crystal & space group & system & theory & formation energy per atom [eV/atom] & measured \\
\hline
Mo2 Re1 Si6 & I4/mmm & - & r2SCAN & -0.39 & - \\
Al1 Na1 S2 & P3m1 & - & r2SCAN+rVV10 & -1.16 & - \\
As2 O29 Th16 & I$\bar{4}$2m & no spin & r2SCAN & -3.85 & - \\
Li1 Np1 O4 & Cmmm & - & r2SCAN+rVV10 & -2.58 & - \\
Cu2 O2 Pb1 & C2/c & - & r2SCAN & -0.79 & - \\
Cl1 H1 Sr1 & P4/nmm & - & r2SCAN & -1.82 & - \\
Mo1 N4 Si2 & P6$_3$/mmc & - & r2SCAN+rVV10 & -1.16 & - \\
Hg1 Ni1 Tb1 & Cmcm & - & PBEsol & -0.52 & - \\
Si(HPO3)2 & P-3 & - & r2SCAN+rVV10 & -2.04 & - \\
Ac1 Pt3 Zn2 & P6/mmm & - & PBE & -0.85 & - \\
Ge1 Ti3 & P$\bar{6}$2m & - & r2SCAN & -0.37 & - \\
Ru4 Ta5 Y1 & P4/mmm & - & r2SCAN & -0.39 & - \\
As5 K1 Th4 & R$\bar{3}$m & - & r2SCAN & -1.44 & - \\
Cu3 Hf3 Sb1 Sn3 & R3c & - & r2SCAN & -0.22 & - \\
O7 Ti2 Tl2 & Fd$\bar{3}$m & - & r2SCAN & -2.09 & - \\
As1 Ge1 Np1 & P2$_1$/m & - & r2SCAN & -0.78 & - \\
Ag3 F6 In1 & P2$_1$/c & - & r2SCAN & -1.83 & - \\
N5 O9 P5 Pb3 Zn1 & P1 & - & r2SCAN & -1.50 & - \\
kyanite (Al$_2$SiO$_5$) & - & - & r2SCAN & -3.21 & formation enthalpy -617.4 kcal/mol, or -3.347 eV/atom (disthene (kyanite), 298 K) \\
Co1 Dy1 Ga5 & P4/mmm & - & r2SCAN & -0.46 & - \\
B1 Be1 Ir6 Sn5 & P$\bar{6}$ & - & r2SCAN & 0.00 & - \\
B4 Ir3 Ru5 & P$\bar{6}$m2 & - & r2SCAN & -0.20 & - \\
KY2CuS4 & Cmcm & - & r2SCAN+rVV10 & -1.95 & - \\
Re47Sb & P-62m & no spin & r2SCAN & 0.03 & - \\